First-principles data

DFT (PBEsol) predicts that a (10-10) film of CoPt2O6 (about 13 Å thick (on the ordered crystal's own axes), with S for the outermost O) has a work function of 5.57 eV.
DFT (PBEsol) predicts that tetragonal GaAl4P2As3 (space group I-4m2, #119) has a volume of 21.8 Å³/atom.